Simulation summary

Formula & Symmetry & System & Theory & Remark & Result \\
\hline
rhombohedral ScGaAl₂O₆ & #146 & - & PBE & doubtful & reciprocal of the direction-averaged inverse hole effective mass 1.661 m0 \\
cubic RbAlO₂ & #227 & under biaxial strain of +1.5% in the (110) plane & PBE & doubtful & reciprocal of the direction-averaged inverse hole effective mass 1.545 m0; strain energy E_s 4.110 meV/atom \\
monoclinic HfSiN₂O & #4 & same cell size and shape as GeSiN₂O & r2SCAN & - & reciprocal of the direction-averaged inverse hole effective mass 1.468 m0 \\
rhombohedral ZnSiN₂ & #160 & - & PBE+D3 & - & reciprocal of the direction-averaged inverse hole effective mass 0.648 m0 \\
W3MoS8 & Pmm2 & - & GFN1-xTB (tight binding) & - & reciprocal of the direction-averaged inverse hole effective mass 0.754 m0 \\
monoclinic In₄Ga₂P₃As₃ & #8 & under biaxial strain of -0.5% in the (001) plane & PBEsol & doubtful: the gap is so narrow that the bands may be inverted & reciprocal of the direction-averaged inverse hole effective mass 0.056 m0 \\
matlockite-type SrFBr & P4/nmm & -3% uniaxial strain along [110], other dimensions held & PBE+D3(BJ) & doubtful & reciprocal of the direction-averaged inverse hole effective mass 1.170 m0 \\
monoclinic Ag₃Cu₂Cl₅ & #12 & - & LDA & doubtful & reciprocal of the direction-averaged inverse hole effective mass 1.822 m0 \\
trigonal Y₃InGa₂N₆ & #156 & - & r2SCAN & - & reciprocal of the direction-averaged inverse hole effective mass 0.747 m0 \\
hexagonal MoSSe & #186 & under uniaxial strain of +0.8% in the [1-100] direction & LDA & - & reciprocal of the direction-averaged inverse hole effective mass 0.784 m0; strain energy E_s 0.638 meV/atom; longitudinal stress in uniaxial tension (+) or compression (−) 1.611 GPa \\
tetragonal Li₂SrNb₂O₇ & #139 & under biaxial strain of -1.5% in the (001) plane & PBEsol & doubtful: the differences between the cells may be largely numerical noise or rounding & reciprocal of the direction-averaged inverse hole effective mass 1.624 m0 \\
monoclinic YInGa₄Al₂N₈ & #6 & under uniaxial strain of +1.2% in the [100] direction & PBE & - & reciprocal of the direction-averaged inverse hole effective mass 0.856 m0 \\
tetragonal Pb₂HfTiO₆ & #99 & - & PBE & - & reciprocal of the direction-averaged inverse hole effective mass 0.519 m0; relative energy vs. the Pmm2 polymorph -4.30 meV/atom \\
Pb2ZrTiO6 & P4/mmm & - & PBE+U & - & reciprocal of the direction-averaged inverse hole effective mass 0.444 m0 \\
grattarolaite (Fe₃PO₇) & - & under biaxial strain of -2.4% in the (0001) plane & LDA+U & not the ground state; doubtful & reciprocal of the direction-averaged inverse hole effective mass 1.821 m0 \\
tetragonal PbZrO₃ & #99 & under biaxial strain of +3.6% in the (100) plane & r2SCAN & doubtful & reciprocal of the direction-averaged inverse hole effective mass 0.625 m0 \\